DFT results

r2SCAN predicts that monoclinic Ca2 Fe2 N3 (space group C2/m) ([010] axis strained uniaxially by -1.6%) has an a-axis lattice constant of 9.878 Å, a b of 3.210 Å, a lattice constant c of 5.605 Å, a D_calc of 4.546 g/cm^3, an average distance from each atom to its closest neighbor of 2.007 Å and a shortest N–X distance (X in the first shell) of 1.797 Å. HSE06 gives ZnN6 (space group C2) (-1% biaxial strain in the (001) plane) an a-axis lattice constant of 11.04 Å, a b of 5.692 Å, a lattice constant c of 7.293 Å, a D_calc of 2.415 g/cm^3, an average distance from each atom to its closest neighbor of 1.280 Å and a shortest N–X distance (X in the first shell) of 1.133 Å. r2SCAN predicts that tetragonal As4 Be1 Cd1 Pb2 (space group I4̄) has an a-axis lattice constant of 5.928 Å, a lattice constant c of 12.08 Å, a D_calc of 6.538 g/cm^3, an average distance from each atom to its closest neighbor of 2.440 Å, a shortest Cd–X distance (X in the first shell) of 2.635 Å and a longest Cd–neighbour distance in the first coordination sphere of 2.635 Å. PBEsol gives orthorhombic Mn1 Te2 (space group Pnnm) an a-axis lattice constant of 5.429 Å, a b of 6.349 Å, a lattice constant c of 3.691 Å, a D_calc of 8.096 g/cm^3 and an average distance from each atom to its closest neighbor of 2.537 Å. Measurements on Mn1 Te2 (Pa-3) find a density of 6.15 g/cm³ (from lattice constant). r2SCAN predicts that monoclinic N3 O1 S1 Ti4 (space group Cm) (biaxially strained by +1.6% in the (001) plane) has an a-axis lattice constant of 10.23 Å, a b of 3.048 Å, a lattice constant c of 7.876 Å, a D_calc of 4.288 g/cm^3, an average distance from each atom to its closest neighbor of 2.064 Å and a shortest N–X distance (X in the first shell) of 1.988 Å. r2SCAN gives orthorhombic Ag2 Al1 (space group Pmmn) (biaxially strained by -1% in the (001) plane) an a-axis lattice constant of 2.938 Å, a b of 3.921 Å, a lattice constant c of 8.594 Å, a D_calc of 8.141 g/cm^3, an average distance from each atom to its closest neighbor of 2.770 Å and a shortest Al–X distance (X in the first shell) of 2.752 Å. In the lab, unstrained Ag2 Al1 (Mg type (hP2), P63/mmc) shows a density of 8.12 g/cm³. r2SCAN predicts that Ta2NiAs (space group P21/m) has an a-axis lattice constant of 5.120 Å, a b of 3.580 Å, a lattice constant c of 7.051 Å, a D_calc of 13.54 g/cm^3, an average distance from each atom to its closest neighbor of 2.435 Å and a conventional-cell β of 109.9 deg. r2SCAN predicts that InGa5Al2P2As6 (space group Fmm2) has an a-axis lattice constant of 8.021 Å, a b of 8.022 Å, a lattice constant c of 22.67 Å, a D_calc of 4.686 g/cm^3, an average distance from each atom to its closest neighbor of 2.438 Å and a shortest Ga–X distance (X in the first shell) of 2.406 Å. r2SCAN gives hexagonal Ge1 Ir1 Zn2 (space group P6₃/mmc) an a-axis lattice constant of 4.159 Å, a lattice constant c of 8.258 Å, a D_calc of 10.62 g/cm^3 and an average distance from each atom to its closest neighbor of 2.522 Å. r2SCAN predicts that hexagonal Mo1 N5 W4 (space group P6̄m2) (biaxially strained by -1.5% in the (112̄0) plane) has an a-axis lattice constant of 2.834 Å, a lattice constant c of 14.25 Å, a D_calc of 14.91 g/cm^3, an average distance from each atom to its closest neighbor of 2.156 Å, a shortest N–X distance (X in the first shell) of 2.131 Å and a longest N–neighbour distance in the first coordination sphere of 2.215 Å. r2SCAN gives rhombohedral Cd1 Hg2 Se5 Zn2 (space group R3m) an a-axis lattice constant of 4.198 Å, a lattice constant c of 52.25 Å, a D_calc of 6.492 g/cm^3 and an average distance from each atom to its closest neighbor of 2.551 Å. HSE06 gives monoclinic Fe1 Nb1 O6 Sr2 (space group C2/m) (remark: not the ground state) an a-axis lattice constant of 9.695 Å, a b of 5.598 Å, a lattice constant c of 5.622 Å, a D_calc of 5.610 g/cm^3, an average distance from each atom to its closest neighbor of 2.092 Å and a conventional-cell β of 125.4 deg.